TaN (tantalum nitride) (P-62m, #189), diffusion of interstitial platinum by PBEsol on r²SCAN geometries (remark: not checked against measurements) -> diffusion barrier along [001] 3.07 eV, upper bound on the 3D migration barrier 4.00 eV, relative energy of the true interstitial configuration, referenced to the most stable configuration with the atom on a host site 1.79 eV, interstitial migration energy Em along a path that never takes a substitutional site 1.77 eV
Mo2C (dimolybdenum carbide) (Pbcn, #60), zirconium diffusion by exchange with a vacancy, on Mo's site, paired with a vacancy of Mo, axes a < c < b by PBEsol on r²SCAN geometries (remark: not checked against measurements; activation energies built on it missed their lab check) -> activation energy for migration within the (010) plane 2.72 eV, upper bound on the 3D migration barrier 2.79 eV, maximum saddle-point energy of the dopant-moving jumps, with the lowest dopant–vacancy pair as zero 1.73 eV
Cu (Fm-3m), Y migration by the vacancy mechanism, on Cu's site, paired with a vacancy of Cu by DFT-r2SCAN (remark: not checked against measurements) -> activation energy for migration in three dimensions 0.88 eV, Eb(solute–vacancy), with Eb > 0 for attraction 0.75 eV
Mo2N (dimolybdenum nitride) (I4_1/amd, #141), diffusion of interstitial sodium by RPBE on r²SCAN geometries (remark: not checked against measurements; the host's order may not be its lowest; the perfect host can distort, which makes this less sure) -> activation energy for migration in three dimensions 0.76 eV, highest saddle-point energy along the Na diffusion path relative to bulk Na 6.96 eV
TiC (titanium carbide) (Fm-3m, #225), diffusion of interstitial rhenium by PBEsol on r²SCAN geometries (remark: not checked against measurements) -> activation energy for migration in three dimensions 1.22 eV, highest saddle-point energy along the Re diffusion path relative to bulk Re 10.32 eV, relative energy of the true interstitial configuration, referenced to the most stable configuration with the atom on a host site 0.14 eV, interstitial migration energy Em along a path that never takes a substitutional site 1.55 eV
Mo3Al (Pm-3n, #223), indium diffusion by exchange with a vacancy, on Mo's site, paired with a vacancy of Mo by DFT-r2SCAN (remark: not checked against measurements; an upper bound; activation energies built on it missed their lab check) -> diffusion barrier along [010] 4.12 eV, upper bound on the 3D migration barrier 4.42 eV, maximum saddle-point energy of the dopant-moving jumps, with the lowest dopant–vacancy pair as zero 2.70 eV
diffusion of the pair of substitutional Cu and a vacancy on Al sites along the Σ5 (210)[001] symmetric tilt grain boundary in L12 Al3Sc by DFT-PBEsol (remark: not checked against measurements) -> diffusion barrier along [001] 0.67 eV, diffusion barrier along [1-20] 1.43 eV, minimum migration barrier over directions, relative to the bulk value -0.49 eV, migration barrier in the easiest direction minus the bulk's, plus the segregation energy -1.96 eV
TiTaN2 (I4_1/amd, #141), indium–vacancy pair moving on the nitrogen sublattice, an ordered alloy by RPBE on r²SCAN geometries (remark: not checked against measurements; activation energies built on it missed their lab check) -> diffusion barrier along [010] 2.09 eV, upper bound on the 3D migration barrier 2.16 eV, maximum saddle-point energy of the dopant-moving jumps, with the lowest dopant–vacancy pair as zero 1.00 eV
C (carbon) (Fd-3m, #227), antimony–vacancy pair moving on the carbon sublattice, path: the lowest for long-range travel, charge -1 by DFT-PBEsol (remark: depends on the cell's size) -> migration barrier 9.68 eV
RhSi (rhodium silicide) (Pnma, #62), diffusion of interstitial palladium, axes b < a < c by RPBE on r²SCAN geometries (remark: not checked against measurements) -> diffusion barrier along [010] 0.62 eV, activation energy for migration in three dimensions 1.73 eV, highest saddle-point energy along the Pd diffusion path relative to bulk Pd 3.24 eV, relative energy of the true interstitial configuration, referenced to the most stable configuration with the atom on a host site 0.21 eV, interstitial migration energy Em along a path that never takes a substitutional site 1.42 eV
HfC (Fm-3m), Si migration by the interstitial mechanism by HSE06 on r²SCAN geometries (remark: not checked against measurements; a hybrid on so coarse a k-mesh is unreliable in a metal) -> activation energy for migration in three dimensions 2.87 eV
Ti5Si3 (P63/mcm), Nb migration by the interstitial mechanism by DFT-r2SCAN (remark: not checked against measurements) -> diffusion barrier along [001] 0.87 eV, activation energy for migration in three dimensions 3.27 eV, highest saddle-point energy along the Nb diffusion path relative to bulk Nb 3.85 eV, relative energy of the true interstitial configuration, referenced to the most stable configuration with the atom on a host site 0.22 eV, interstitial migration energy Em along a path that never takes a substitutional site 0.65 eV
Σ3 (112)[1-10] symmetric tilt grain-boundary diffusion of the substitutional Pd–vacancy pair, vacancy on Ni sites, in CsCl-type NiAl by RPBE (remark: not checked against measurements; a lower path may exist) -> diffusion barrier along [1-10] 2.16 eV
ScAl (Pm-3m, #221), molybdenum diffusion by exchange with a vacancy, on Al's site, paired with a vacancy of Al by DFT-r2SCAN (remark: not checked against measurements; the whole cell distorts, so it may depend on the cell's size; an upper bound; activation energies built on it missed their lab check) -> activation energy for migration in three dimensions 2.91 eV, maximum saddle-point energy of the dopant-moving jumps, with the lowest dopant–vacancy pair as zero 2.81 eV
OsAl (Pm-3m, #221), hafnium diffusion by exchange with a vacancy, starting from Hf on Os's site and a vacancy of Os, whose lowest pair has Hf moved to Al's site by DFT-r2SCAN (remark: not checked against measurements; an upper bound; activation energies built on it missed their lab check) -> activation energy for migration in three dimensions 3.40 eV, maximum saddle-point energy of the dopant-moving jumps, with the lowest dopant–vacancy pair as zero 1.97 eV
c-boron nitride, diffusion of interstitial arsenic, path: the lowest for long-range travel, charge -1 by DFT-r2SCAN (remark: not checked against measurements) -> migration barrier 6.71 eV
IrAl (Pm-3m, #221), osmium diffusion by exchange with a vacancy, on Ir's site, paired with a vacancy of Ir by optB86b-vdW on r²SCAN geometries (remark: not checked against measurements; an upper bound; activation energies built on it missed their lab check) -> activation energy for migration in three dimensions 5.52 eV, maximum saddle-point energy of the dopant-moving jumps, with the lowest dopant–vacancy pair as zero 4.91 eV
W (tungsten) (Pm-3n, #223), yttrium diffusion by exchange with a vacancy, on W's site, paired with a vacancy of W by RPBE on r²SCAN geometries (remark: not checked against measurements) -> diffusion barrier along [010] 4.08 eV, upper bound on the 3D migration barrier 4.69 eV, maximum saddle-point energy of the dopant-moving jumps, with the lowest dopant–vacancy pair as zero 4.08 eV, Eb(solute–vacancy), with Eb > 0 for attraction 1.98 eV
diffusion of the pair of substitutional P and a vacancy on Al sites along the Σ5 (310)[001] symmetric tilt grain boundary in CsCl-type RhAl by DFT-r2SCAN (remark: not checked against measurements) -> diffusion barrier along [001] 1.63 eV
diffusion of the pair of substitutional S and a vacancy on Si sites along the coherent interface of C54 TiSi2(001) with O-terminated α-quartz SiO2(0001), matched at 1:1 surface cells, rotated by 0.1°, SiO2 strained by -2.9% and -3.4%, with a the shortest axis and c the longest by RPBE (remark: the same calculation in r2SCAN missed its lab check; an idealized interface; may depend on the cell's width) -> diffusion barrier along [110] 2.15 eV, migration energy barrier for the in-plane direction perpendicular to [110] 2.15 eV, minimum migration barrier over directions, relative to the bulk value 1.26 eV, migration barrier in the easiest direction minus the bulk's, plus the segregation energy -1.51 eV
ZrSi2 (zirconium disilicide) (Cmcm, #63), iridium diffusion by exchange with a vacancy, on Si's site, paired with a vacancy of Si, axes c < a < b by PBEsol on r²SCAN geometries (remark: not checked against measurements; activation energies built on it missed their lab check) -> diffusion barrier along [001] 1.62 eV, upper limit of the migration energy within the (010) plane 1.62 eV, upper bound on the 3D migration barrier 1.95 eV, maximum saddle-point energy of the dopant-moving jumps, with the lowest dopant–vacancy pair as zero 1.62 eV
MoC (molybdenum monocarbide) (P-6m2, #187), yttrium diffusion by exchange with a vacancy, on Mo's site, paired with a vacancy of Mo by optB86b-vdW on r²SCAN geometries (remark: not checked against measurements; activation energies built on it missed their lab check) -> activation energy for migration within the (001) plane 3.58 eV, upper bound on the 3D migration barrier 3.71 eV, maximum saddle-point energy of the dopant-moving jumps, with the lowest dopant–vacancy pair as zero 1.22 eV
RuSi (ruthenium monosilicide) (Pm-3m, #221), tin diffusion by exchange with a vacancy, starting from Sn on Ru's site and a vacancy of Ru, whose lowest pair has Sn moved to Si's site by DFT-r2SCAN (remark: not checked against measurements; an upper bound; activation energies built on it missed their lab check) -> activation energy for migration in three dimensions 3.40 eV, maximum saddle-point energy of the dopant-moving jumps, with the lowest dopant–vacancy pair as zero 1.27 eV
diffusion of the As interstitial or interstitialcy along the Σ5 (210)[001] symmetric tilt grain boundary in diamond-cubic Si, charge 0 by DFT-r2SCAN (remark: not checked against measurements; a filled level lies in the conduction band, so the defect's own charge may not be the cell's) -> diffusion barrier along [001] 0.92 eV, minimum migration barrier over directions, relative to the bulk value 0.76 eV, migration barrier in the easiest direction minus the bulk's, plus the segregation energy -1.01 eV